Calculated properties

Within r²SCAN, ZrZn (R-3m) is found to have a crystallographic density Dx of 7.16 g/cm^3, an E_compound − E_competing phases of 24 meV/atom, a cohesive energy of the solid of 3.88 eV per atom and a Fermi-level density of states of 0.62 per eV per atom. thallous iodide (F-43m) (NM calculation) was studied in r²SCAN, where its crystallographic density Dx equals 4.49 g/cm^3 and its cohesive energy of the solid equals 2.28 eV per atom. In the lab, TlI (Cmcm) shows a cohesive energy of 2.1 eV per atom. In the lab, TlI (phase not stated) shows a density of 7.1 g/cm³ (one of two forms listed, form not named). Within r²SCAN, Tl2Ba2O5 (Pnma) is found to have a crystallographic density Dx of 7.67 g/cm^3, an E_compound − E_competing phases of -21 meV/atom and a cohesive energy of the solid of 4.26 eV per atom. Within r²SCAN, FeLi2O4Tl (I-42m) is found to have a crystallographic density Dx of 5.83 g/cm^3, an E_compound − E_competing phases of 55 meV/atom and a cohesive energy of the solid of 4.22 eV per atom. EuGa2Ir (Cmcm) was studied in GGA-PBE, where its crystallographic density Dx equals 9.91 g/cm^3, its cohesive energy of the solid equals 4.25 eV per atom and its Fermi-level density of states equals 0.87 per eV per atom. Within r²SCAN, Ba2BeLi2O14Si5 (P21) is found to have a crystallographic density Dx of 3.71 g/cm^3, an E_compound − E_competing phases of 30 meV/atom and a cohesive energy of the solid of 6.12 eV per atom. Bi2Sm3 (I4/mmm) was studied in r²SCAN, where its crystallographic density Dx equals 9.03 g/cm^3, its E_compound − E_competing phases equals 23 meV/atom and its Fermi-level density of states equals 0.68 per eV per atom. Cl3LiSc (P-1) was studied in r²SCAN, where its crystallographic density Dx equals 2.37 g/cm^3, its E_compound − E_competing phases equals 63 meV/atom and its cohesive energy of the solid equals 3.99 eV per atom.